Calculated properties

Calculations on VPt3Se4Te4 [P3m1] (spins ferromagnetic) with rVV10 yield a DOS within ~0.4 eV of EF of 0.485 states/eV per atom, a DOS spin polarization near EF of 37.54 % and a maximum spin magnetic moment on a single atom of 1.634 μB.
Calculations on FeS2I [C2/m] ((001)-plane biaxial strain: +4.5%, cell clamped out of plane) with PBEsol (remark: doubtful) yield a strain energy of 42.73 meV per atom.
With HISS, we obtain for Fe3RhPt2 [P3m1] (fixed Ru3RhPt2 cell) (remark: doubtful: the cell isn't fully relaxed) a calculated E_gap of 0.00 eV.
Calculations on Pb3SnSe3Te [Amm2] (-1% equibiaxial strain in (001)) with LDA yield a strain energy of 2.097 meV per atom and a mean in-plane stress σ∥ (positive = tensile) of -1.129 GPa.
With r2SCAN, we obtain for Sr2ZrHfO6 [Fm-3m] (fixed Sr2ZrTiO6 cell) a calculated minimum direct band gap of 4.293 eV.
With MACE-MPA-0 (machine-learned potential), we obtain for HfZr4MoSi4 [P4/m] a bulk modulus K of 145 GPa.
Calculations on Mn2FeCoNi2 [P3m1] with SOGGA yield a DOS within ~0.2 eV of EF of 1.154 states/eV per atom, a DOS spin polarization near EF of -53.17 % and a maximum spin magnetic moment on a single atom of 3.279 μB.
With PET-OMat-S+D3(BJ) (machine-learned potential), we obtain for gray arsenic (+1.2% equibiaxial strain in (0001)) a strain energy of 2.490 meV per atom and a mean in-plane stress σ∥ (positive = tensile) of 1.562 GPa.